First-principles data

Q: What does SevenNet-l3i5 (machine-learned potential) give for ordered In0.75Ga0.25N (space group P-43m, cubic)?
A: The aggregate shear-wave velocity V_S is 2.935 km s⁻¹ and the Debye temperature (elastic) is 397.4 K.

Q: What does MACE-MPA-0 (machine-learned potential) give for Pt3Zn2Ni (space group C2/m)?
A: The aggregate shear-wave velocity V_S is 2.091 km s⁻¹ and the Debye temperature (elastic) is 288.8 K.

Task: estimate the MACE-MPA-0 (machine-learned potential) result for RhCo2Ni2 (space group Immm, orthorhombic).
Answer: aggregate shear-wave velocity V_S 3.283 km s⁻¹ and Debye temperature (elastic) 478.9 K

Task: estimate the SevenNet-0 (machine-learned potential) result for HfTi2VO8 (space group Cm, monoclinic).
Answer: aggregate shear-wave velocity V_S 3.148 km s⁻¹ and Debye temperature (elastic) 450.0 K

Q: What does PET-OMat-S (machine-learned potential) give for ordered Cd0.25Hg0.125Zn0.625S (space group Pm, monoclinic)?
A: The aggregate shear-wave velocity V_S is 2.301 km s⁻¹ and the Debye temperature (elastic) is 272.2 K.

Task: estimate the MACE-MPA-0 (machine-learned potential) result for Mg2CdZnS2O2 (space group Pm).
Answer: aggregate shear-wave velocity V_S 2.674 km s⁻¹ and Debye temperature (elastic) 342.4 K

Task: estimate the SevenNet-l3i5 (machine-learned potential) result for Cd2Hg3ZnSe3Te3 (space group Cm, monoclinic).
Answer: aggregate shear-wave velocity V_S 1.354 km s⁻¹ and Debye temperature (elastic) 142.4 K

Q: What does rigid-ion Morse (force field) give for ordered TiSi0.5Ge0.5O4 (space group Immm, orthorhombic)?
A: The aggregate shear-wave velocity V_S is 5.483 km s⁻¹ and the Debye temperature (elastic) is 853.2 K.

Task: estimate the MACE-MPA-0 (machine-learned potential) result for Y4HfTi2SnO14 (space group C2/m, monoclinic).
Answer: aggregate shear-wave velocity V_S 4.115 km s⁻¹ and Debye temperature (elastic) 586.5 K

Task: estimate the PW91 result for YAlIn2N4 (space group Cmmm, orthorhombic).
Answer: aggregate shear-wave velocity V_S 3.667 km s⁻¹ and Debye temperature (elastic) 523.5 K

Q: What does DFT-PBEsol give for SiC3 (space group Imm2, orthorhombic)?
A: The aggregate shear-wave velocity V_S is 8.891 km s⁻¹ and the Debye temperature (elastic) is 1451 K.

Task: estimate the MACE-MPA-0+D3(BJ) (machine-learned potential) result for ordered ZnGa0.5Al0.5InO4 (space group C2/m, monoclinic).
Answer: aggregate shear-wave velocity V_S 3.422 km s⁻¹ and Debye temperature (elastic) 504.4 K

Q: What does DFT-PBEsol give for GaBAsN (space group Cm, monoclinic)?
A: The aggregate shear-wave velocity V_S is 4.103 km s⁻¹ and the Debye temperature (elastic) is 583.1 K.

When Rh0.75Ru0.25 (alloy, Fm-3m) is measured, the Debye temperature is 396.9 K (calorimetric, from 1.4 to 4.2 K data, low-temperature specific heat).
Q: What does DFT-r2SCAN give for RuRh3 (space group Pm-3m, cubic)?
A: The aggregate shear-wave velocity V_S is 3.807 km s⁻¹ and the Debye temperature (elastic) is 526.3 K.

Task: estimate the PET-OMAD-S (machine-learned potential) result for ordered Sr0.25Ca0.75Si2 (space group C222, orthorhombic).
Answer: aggregate shear-wave velocity V_S 3.646 km s⁻¹ and Debye temperature (elastic) 439.6 K

Task: estimate the PET-OMat-S (machine-learned potential) result for L12 TiNi3.
Answer: aggregate shear-wave velocity V_S 3.405 km s⁻¹ and Debye temperature (elastic) 499.0 K

Task: estimate the PET-OMat-S (machine-learned potential) result for In2Al4As3P3 (space group P3m1, trigonal).
Answer: aggregate shear-wave velocity V_S 3.013 km s⁻¹ and Debye temperature (elastic) 346.6 K

Q: What does MACE-MPA-0 (machine-learned potential) give for Ta8BC3 (space group P422, tetragonal)?
A: The aggregate shear-wave velocity V_S is 2.615 km s⁻¹ and the Debye temperature (elastic) is 369.1 K.

Task: estimate the MACE-MPA-0 (machine-learned potential) result for HfSnSi2O8 (space group P-1, triclinic).
Answer: aggregate shear-wave velocity V_S 4.372 km s⁻¹ and Debye temperature (elastic) 669.2 K

Task: estimate the PET-MAD-S 1.6 (machine-learned potential) result for Ta2W2CN3 (space group Fmm2, orthorhombic).
Answer: aggregate shear-wave velocity V_S 3.423 km s⁻¹ and Debye temperature (elastic) 514.7 K

Task: estimate the PET-MAD-S 1.6 (machine-learned potential) result for ordered Al1.5Ga0.5P0.5Sb0.5Bi (space group Cm, monoclinic).
Answer: aggregate shear-wave velocity V_S 2.386 km s⁻¹ and Debye temperature (elastic) 259.6 K

Q: What does MACE-MPA-0 (machine-learned potential) give for AgAlSeS (space group I212121, orthorhombic)?
A: The aggregate shear-wave velocity V_S is 1.921 km s⁻¹ and the Debye temperature (elastic) is 224.8 K.

Q: What does SevenNet-0 (machine-learned potential) give for Al5CuNi4 (space group C2/m, monoclinic)?
A: The aggregate shear-wave velocity V_S is 2.863 km s⁻¹ and the Debye temperature (elastic) is 405.0 K.

Task: estimate the rigid-ion Morse (force field) result for ordered Mg0.5Zn0.5SiO3 (space group R3, rhombohedral).
Answer: aggregate shear-wave velocity V_S 4.062 km s⁻¹ and Debye temperature (elastic) 652.7 K

Task: estimate the DFT-PBEsol result for TiMoP2 (space group Imm2, orthorhombic).
Answer: aggregate shear-wave velocity V_S 4.318 km s⁻¹ and Debye temperature (elastic) 587.7 K

Task: estimate the MACE-MPA-0 (machine-learned potential) result for V2FeCoPd6Ni6 (space group I-42m).
Answer: aggregate shear-wave velocity V_S 2.953 km s⁻¹ and Debye temperature (elastic) 417.7 K

Task: estimate the DFT-PBEsol result for ordered Ge0.5SnSi1.5N4 (space group Pm, monoclinic).
Answer: aggregate shear-wave velocity V_S 3.658 km s⁻¹ and Debye temperature (elastic) 524.9 K

Q: What does DFT-PBEsol give for ordered Na2MgSe1.5S0.5 (space group Fmm2, orthorhombic)?
A: The aggregate shear-wave velocity V_S is 2.065 km s⁻¹ and the Debye temperature (elastic) is 229.4 K.

Task: estimate the DFT-PBE result for CdZnNbVO7 (space group P1, triclinic).
Answer: aggregate shear-wave velocity V_S 2.474 km s⁻¹ and Debye temperature (elastic) 338.7 K

Q: What does PET-OMat-S (machine-learned potential) give for ordered Ta0.5Nb0.5Te4 (space group P422, tetragonal)?
A: The aggregate shear-wave velocity V_S is 1.284 km s⁻¹ and the Debye temperature (elastic) is 137.6 K.

Task: estimate the MACE-MPA-0+D3(BJ) (machine-learned potential) result for SnGe2S2O4 (space group P1, triclinic).
Answer: aggregate shear-wave velocity V_S 2.083 km s⁻¹ and Debye temperature (elastic) 266.1 K

Task: estimate the DFT-PBE result for Cs2PbGeI6 (space group P4/m, tetragonal).
Answer: aggregate shear-wave velocity V_S 1.269 km s⁻¹ and Debye temperature (elastic) 116.8 K